With B3LYP-D4/C-PCM with 12 explicit outer waters, we obtain for aqueous [VO(OH)2(H2O)2] (trigonal bipyramidal, doublet) a d_avg(V=O) of 1.609 angstrom, a d_avg(V–OH) of 1.916 angstrom, a mean V–O(aqua) distance of 2.052 angstrom, an average number of solute–outer water hydrogen bonds with the solute as donor of 5.7 and an average number of solute–outer water hydrogen bonds with the solute as acceptor of 4.3. With B3LYP-D4/C-PCM with 12 explicit outer waters, we obtain for [VO(OH)3](aq) (tetrahedral, singlet) a d_avg(V=O) of 1.593 angstrom, a d_avg(V–OH) of 1.762 angstrom, an average number of solute–outer water hydrogen bonds with the solute as donor of 3 and an average number of solute–outer water hydrogen bonds with the solute as acceptor of 4.